## Ge2TeSe in Pmc21, -1.2% (001) biaxial strain
rVV10 results
lowest zone-center optical phonon frequency (negative if imaginary): 10.90 cm-1

## HfNbNO3 in P21, -0.5% (001) biaxial strain
r2SCAN results
remark: doubtful
conduction-band effective mass: 1.96 m_0

## Cd2SnMgO4 in Pmm2
PBE+U results
conduction-band effective mass: 0.62 m_0

## Sb4TeSe in P-3m1, uniaxial strain ε = +2.25% along [0001]
optB88-vdW results
theoretical energy gap: 0.00 eV

## Zr2CSi in Pmmn
LAK results
density of states N(E) averaged over approximately EF ± 0.2 eV: 0.209 states/eV per atom

## RuIrNiSi6 in P3m1
vdW-DF-C09 results
mean atomic volume: 14.7 Å³ per atom

## niobium diarsenide in I4/mmm, at the lattice parameters of NbSi2
LDA results
density of states N(E) averaged over approximately EF ± 0.2 eV: 0.411 states/eV per atom
average vF: 8.576 10⁵ m/s

## AgInSTe in I212121
PET-MAD-S 1.6 (machine-learned potential) results
E_form: -0.46 eV per atom